formula	symmetry	case	functional	remark	result	measured
TaNbMo2S8	Pm	-	rVV10	-	density of states within about 0.4 eV of the Fermi energy 0.535 states/eV per atom	-
Ta₃AlC₂ MAX phase	-	-	LAK	-	density of states within about 0.4 eV of the Fermi energy 0.158 states/eV per atom	-
Au₆SbAsO₈	P23, #195	-	PBEsol	-	density of states within about 0.4 eV of the Fermi energy 0.419 states/eV per atom	-
TiMo₃Se₄Te₄	Pm, #6	+2.4% (001) biaxial strain, out-of-plane dimension fixed	rev-vdW-DF2	-	density of states within about 0.4 eV of the Fermi energy 0.522 states/eV per atom; mean in-plane stress σ_∥ (positive = tensile) 3.470 GPa	-
B2 MnZn	Pm3̄m, #221	-	AM05	-	density of states within about 0.4 eV of the Fermi energy 0.669 states/eV per atom; largest single-site spin moment (m_max) 3.082 μ_B	Mn0.50Zn0.50 (alloy, β1, CsCl type, Pm-3m): ordered moment = 3.4 μB (for Mn, canted, total Mn moment, neutron diffraction)
C14 ZrMn₂	P6₃/mmc, #194	spin polarization neglected	vdW-DF-cx	-	density of states within about 0.4 eV of the Fermi energy 1.385 states/eV per atom; energy relative to the FM-initialized state 1.94 meV per Mn atom	-
TiIr₃O₈	C2/m, #12	2.5 GPa	PBE	-	density of states within about 0.4 eV of the Fermi energy 0.406 states/eV per atom	-
sodium nickel oxide	Cmcm, #63	ferromagnetically ordered	r2SCAN	doubtful: the average over energy may be far from the value at the Fermi level itself, and can even change the other way	density of states within about 0.4 eV of the Fermi energy 0.156 states/eV per atom	-
ordered Hf₀.₅Ti₀.₅NbO₄	Pm, #6	2 GPa	LAK	-	density of states within about 0.4 eV of the Fermi energy 0.426 states/eV per atom	-
TaW₃Si₈	Immm, #71	-	r2SCAN	doubtful: the average over energy may be far from the value at the Fermi level itself, and can even change the other way	density of states within about 0.4 eV of the Fermi energy 0.220 states/eV per atom	-
TaZrTi₂Si₈	Amm2, #38	-	r2SCAN	-	density of states within about 0.4 eV of the Fermi energy 0.323 states/eV per atom	-
HfNb₇N₈	P2/m, #10	-	rSCAN	-	density of states within about 0.4 eV of the Fermi energy 0.387 states/eV per atom	-
Cu8S5Se3	P3m1	-	vdW-DF-cx	-	density of states within about 0.4 eV of the Fermi energy 0.761 states/eV per atom	-
Sn₂SiGe₃	Cm, #8	-	MS2	-	density of states within about 0.4 eV of the Fermi energy 0.088 states/eV per atom	-
PtNi₇Ge₂Si₆	Pm, #6	-1.2% (010) biaxial strain	RPBE	-	density of states within about 0.4 eV of the Fermi energy 0.281 states/eV per atom	-
WSi₂C₃	P3m1, #156	-	TPSS	-	density of states within about 0.4 eV of the Fermi energy 0.260 states/eV per atom	-